Computed values

According to PBEsol + transition-state theory with r2SCAN vibrations, HfAl3 (I4/mmm, no. 139) (tI8 (D0_22) structure, exact stoichiometry) (remark: the same calculation in r2SCAN missed its lab check on diffusion in compounds; a lower path may exist) has an activation energy for net-transport (non-tracer) diffusion of Al along the c axis at 300 °C of 2.46 eV, a base-10 logarithm of the net-transport diffusion coefficient of aluminum along [001], as distinct from its tracer value, in cm²/s at 100 °C of -34.5, a base-10 logarithm of the net-transport diffusion coefficient of aluminum along [001], as distinct from its tracer value, in cm²/s at 300 °C of -22.9 and a base-10 logarithm of the net-transport diffusion coefficient of aluminum along [001], as distinct from its tracer value, in cm²/s at 400 °C of -19.7.

According to PBEsol + transition-state theory with r2SCAN vibrations, IrAl (Pm-3m) (0.2 at.% excess Al) (remark: the same calculation in r2SCAN missed its lab check on diffusion in compounds; pairs of vacancies form at almost no cost in this crystal; a lower path may exist) has an activation energy for net-transport (not tracer) diffusion of Al at 300 °C of 2.66 eV, a log₁₀ of the Al diffusivity for net mass transport (not the tracer diffusivity) in cm²/s at 100 °C of -38.6, a log₁₀ of the Al diffusivity for net mass transport (not the tracer diffusivity) in cm²/s at 300 °C of -26.1, a log₁₀ of the Al diffusivity for net mass transport (not the tracer diffusivity) in cm²/s at 400 °C of -22.6 and a D0 of Al for net transport (not tracer diffusion) of 0.002 cm²/s.